LiFeSe2 (P3m1, #156) was studied in r2SCAN+rVV10, where its magnetization M equals 0.00 μB per atom.
HfTiFe3Ga (R3m, #160) was studied in r2SCAN, where its site magnetic moment (max.) equals 2.27 μ_B, its saturation magnetic polarisation Js equals 0.55 T and its magnitude of the spin polarisation P at the Fermi energy equals 7 %.
L21 Ni2TaGa was studied in r2SCAN, where its magnetization M equals 0.00 μB per atom.
Within r2SCAN, the (102) surface of Sr2Al2SiO7 (P-421m) is found to have a surface energy σ of 1.23 J m-2.
Within G₀W₀@r2SCAN, ReSi18N30H11 (P1, #1) (start: r²SCAN) is found to have a smallest direct energy gap from single-shot GW with r²SCAN orbitals and eigenvalues of 2.67 eV.
InBi (P4_2/mnm, #136) was studied in r2SCAN, where its magnetization M equals 0.00 μB per atom.
Within r2SCAN+rVV10, Sr2Hf2S7 (C2/m, #12) is found to have a ΔHf of -1.74 eV per atom.
MgZrTe3 (C2/m, #12) was studied in r2SCAN+rVV10, where its volume per atom equals 32.1 Å³/atom.
the (100) NbMoFeRu3ZnSn surface (P4/nmm, #129) was studied in PBEsol, where its workfunction equals 4.58 eV.
Ca3Sb (Pnma, #62) was studied in r2SCAN, where its volume per atom equals 35.2 Å³/atom.
Within r2SCAN+rVV10, RhZn3As3 (R-3, #148) is found to have a calculated band gap of 0.00 eV.
Within r2SCAN, Ba2Mg3O5 (P4/nmm, #129) is found to have a magnetization M of 0.00 μB per atom.